{"formula": "Ti2RhPt", "sg": "P4/mmm", "xc": "DFT-r2SCAN", "field gradient Vzz (Ti) [×10²¹ V/m²]": -0.61, "field gradient's asymmetry (Ti)": 0.84, "quadrupole coupling size (Ti) [MHz]": 3.64, "highest NQR line (Ti) [MHz]": 0.721, "field gradient Vzz (Rh) [×10²¹ V/m²]": 3.13, "field gradient's asymmetry (Rh)": 0.00}
{"formula": "Ca2 N1 Pd1 Rh1", "sg": "P4/mmm", "xc": "DFT-r2SCAN", "field gradient Vzz (N) [×10²¹ V/m²]": -3.49, "field gradient's asymmetry (N)": 0.00, "quadrupole coupling size (N) [MHz]": 1.73, "highest NQR line (N) [MHz]": 1.29}
{"formula": "RbKPb2Sb2", "sg": "P3m1", "xc": "r²SCAN+rVV10", "field gradient Vzz (Rb) [×10²¹ V/m²]": -1.92, "field gradient's asymmetry (Rb)": 0.00, "quadrupole coupling size (Rb) [MHz]": 6.18, "highest NQR line (Rb) [MHz]": 3.09, "field gradient Vzz (K) [×10²¹ V/m²]": -0.37, "field gradient's asymmetry (K)": 0.00}
{"formula": "Co1 Pr1 Si1", "sg": "P4/nmm", "xc": "DFT-r2SCAN", "field gradient Vzz (Co) [×10²¹ V/m²]": -5.04, "field gradient's asymmetry (Co)": 0.70, "quadrupole coupling size (Co) [MHz]": 51.2, "highest NQR line (Co) [MHz]": 10.4, "field gradient Vzz (Si) [×10²¹ V/m²]": 1.20, "field gradient's asymmetry (Si)": 0.31}
{"formula": "Ce1 O6 Os1 Ra2", "sg": "Fm-3m", "xc": "DFT-r2SCAN", "field gradient Vzz (Ra) [×10²¹ V/m²]": -3.49, "field gradient's asymmetry (Ra)": 0.40, "field gradient Vzz (O) [×10²¹ V/m²]": 5.06, "field gradient's asymmetry (O)": 0.32, "quadrupole coupling size (O) [MHz]": 3.13, "highest NQR line (O) [MHz]": 0.923}
{"formula": "RaPb3O4", "sg": "P-62c", "xc": "DFT-r2SCAN", "field gradient Vzz (Ra) [×10²¹ V/m²]": -13.7, "field gradient's asymmetry (Ra)": 0.00, "field gradient Vzz (Pb) [×10²¹ V/m²]": -42.8, "field gradient's asymmetry (Pb)": 0.50}
{"formula": "Ga3 Nb2 Rh1", "sg": "P63/mmc", "xc": "DFT-r2SCAN", "field gradient Vzz (Ga) [×10²¹ V/m²]": -6.02, "field gradient's asymmetry (Ga)": 0.53, "quadrupole coupling size (Ga) [MHz]": 24.9, "highest NQR line (Ga) [MHz]": 13.0}
{"formula": "C1 Cl1 La2 N3", "sg": "Cmmm", "xc": "DFT-r2SCAN", "field gradient Vzz (C) [×10²¹ V/m²]": -4.00, "field gradient's asymmetry (C)": 0.05, "field gradient Vzz (Cl) [×10²¹ V/m²]": 1.47, "field gradient's asymmetry (Cl)": 0.06, "quadrupole coupling size (Cl) [MHz]": 2.91, "highest NQR line (Cl) [MHz]": 1.45}
{"formula": "Bi2 K2 Rb2 Zn1", "sg": "R-3m", "xc": "r²SCAN+rVV10", "field gradient Vzz (Bi) [×10²¹ V/m²]": 29.1, "field gradient's asymmetry (Bi)": 0.00, "quadrupole coupling size (Bi) [MHz]": 297, "highest NQR line (Bi) [MHz]": 49.5}
{"formula": "Cu1 Sb1", "sg": "Cmcm", "xc": "DFT-r2SCAN", "field gradient Vzz (Cu) [×10²¹ V/m²]": -1.66, "field gradient's asymmetry (Cu)": 0.89, "quadrupole coupling size (Cu) [MHz]": 8.83, "highest NQR line (Cu) [MHz]": 4.97, "field gradient Vzz (Sb) [×10²¹ V/m²]": -24.7, "field gradient's asymmetry (Sb)": 0.01}
{"formula": "Nb2 Se4 Ta1 Te2", "sg": "P3m1", "xc": "r²SCAN+rVV10", "field gradient Vzz (Ta) [×10²¹ V/m²]": -19.9, "field gradient's asymmetry (Ta)": 0.00, "quadrupole coupling size (Ta) [MHz]": 1524, "highest NQR line (Ta) [MHz]": 327}
{"formula": "Ca1 Mg30 O32 Ti1", "sg": "P4/mmm", "xc": "r²SCAN+U", "field gradient Vzz (Ca) [×10²¹ V/m²]": 0.195, "field gradient's asymmetry (Ca)": 0.00, "quadrupole coupling size (Ca) [MHz]": 0.193, "highest NQR line (Ca) [MHz]": 0.041, "field gradient Vzz (Ti) [×10²¹ V/m²]": -6.24, "field gradient's asymmetry (Ti)": 0.00}
{"formula": "Ag5 Bi2 Br12", "sg": "P-1", "xc": "r²SCAN+rVV10", "field gradient Vzz (Bi) [×10²¹ V/m²]": -17.4, "field gradient's asymmetry (Bi)": 0.36, "quadrupole coupling size (Bi) [MHz]": 177, "highest NQR line (Bi) [MHz]": 29.2}
{"formula": "Ba1 Ni1 Sb2", "sg": "Cmcm", "xc": "r²SCAN+rVV10", "field gradient Vzz (Ba) [×10²¹ V/m²]": -1.17, "field gradient's asymmetry (Ba)": 0.95, "quadrupole coupling size (Ba) [MHz]": 6.70, "highest NQR line (Ba) [MHz]": 3.82, "field gradient Vzz (Ni) [×10²¹ V/m²]": 1.33, "field gradient's asymmetry (Ni)": 0.05}
{"formula": "BaZrAs2", "sg": "R-3m", "xc": "r²SCAN+rVV10", "field gradient Vzz (Ba) [×10²¹ V/m²]": -7.74, "field gradient's asymmetry (Ba)": 0.00, "quadrupole coupling size (Ba) [MHz]": 44.2, "highest NQR line (Ba) [MHz]": 22.1, "field gradient Vzz (Zr) [×10²¹ V/m²]": -1.54, "field gradient's asymmetry (Zr)": 0.00}
{"formula": "K2GeO2S", "sg": "C2/m", "xc": "DFT-r2SCAN", "field gradient Vzz (Ge) [×10²¹ V/m²]": 11.8, "field gradient's asymmetry (Ge)": 0.85, "quadrupole coupling size (Ge) [MHz]": 55.9, "highest NQR line (Ge) [MHz]": 8.75, "field gradient Vzz (S) [×10²¹ V/m²]": 16.1, "field gradient's asymmetry (S)": 0.19}